Simulation summary

| Compound | Space group | Functional | Result |
|---|---|---|---|
| orthorhombic Al₄RhMg | Pmma | DFT (r2SCAN) | worst-axis ρ_0λ 28.9 ×10⁻¹⁶ Ω m² |
| tetragonal In₂AuTi₃ | P4/mmm | DFT (r2SCAN) | worst-axis ρ_0λ 90.8 ×10⁻¹⁶ Ω m²; transport spin polarization -4 % |
| Sc4AgAl3 | Pmmm | DFT (r2SCAN) | worst-axis ρ_0λ 22.7 ×10⁻¹⁶ Ω m² |
| tetragonal Ni₃MgY₂Ge₄ | P4̄m2 | DFT (r2SCAN) | worst-axis ρ_0λ 33.5 ×10⁻¹⁶ Ω m² |
| Y4MgAu5 | P4/mmm | DFT (r2SCAN) | worst-axis ρ_0λ 19.3 ×10⁻¹⁶ Ω m² |
| tetragonal LaCa₄Se₅ | I4/mmm | r2SCAN+rVV10 | worst-axis ρ_0λ 392 ×10⁻¹⁶ Ω m² |
| Sr6NiPd | P-31c | DFT (r2SCAN) | worst-axis ρ_0λ 63.2 ×10⁻¹⁶ Ω m²; transport spin polarization 7 % |
| tetragonal Ru₅Sc₂GeSi₂ | P4/mbm | DFT (r2SCAN) | worst-axis ρ_0λ 28.0 ×10⁻¹⁶ Ω m² |